Calculated properties

Compound	System	Method	Remark	Result
Mn2GeO4	film with its surfaces parallel to the (010) planes, thickness t ≈ 14 Å	HISS	not the ground state	max. atomic spin moment m_s 4.384 μ_B
BaSr	film with its surfaces parallel to the (001) planes, ≈10 Å thick, Sr → Ca substitution at the outermost Sr sites	DFT-HSE06	doubtful: this k-mesh is coarse for a metal	WF 2.44 eV